First-principles data

r2SCAN+rVV10 on rev-vdW-DF2 geometries predicts that an ordered monolayer of the thiol C12H26S (R-SH → RS* + ½ H2, R = dodecyl) on bare Ru(0001) surface (Γ = 4.54 molecules nm⁻², 2/cell) (remark: not checked against measurements) has a reaction energy per molecule relative to the uncoated surface and gas-phase molecules (negative = favorable) of -3.33 eV and a surface work function prior to functionalisation of 5.16 eV.

optB88-vdW on rev-vdW-DF2 geometries predicts that an ordered monolayer of the phosphonic acid C18H39O3P (R-PO(OH)2 → RPO3H* + H*, R = octadecyl, H* on a surface anion) on clean (101) facet of anatase-phase TiO2 (Γ = 2.58 molecules nm⁻², 1/cell) (remark: not checked against measurements) has a reaction energy per molecule relative to the uncoated surface and gas-phase molecules (negative = favorable) of -4.43 eV.

BEEF-vdW on rev-vdW-DF2 geometries predicts that an ordered monolayer of the phosphonic acid C2H7O3P (R-PO(OH)2 → RPO3H* + ½ H2, R = ethyl) on bare Cu(100) surface (Γ = 5.26 molecules nm⁻², 2/cell) (remark: not checked against measurements; a proton has passed between the heads, so the equation gives their average form) has a reaction energy per molecule relative to the uncoated surface and gas-phase molecules (negative = favorable) of -1.26 eV.

r2SCAN+rVV10 on rev-vdW-DF2 geometries gives an ordered monolayer of the sulfonic acid C18H38O3S (R-SO3H → RSO3* + H*, R = octadecyl, H* on a surface anion) on pristine (0001) face of the α polymorph of Al2O3 (Γ = 3.41 molecules nm⁻², 2/cell) (remark: not checked against measurements) a reaction energy per molecule relative to the uncoated surface and gas-phase molecules (negative = favorable) of -4.49 eV.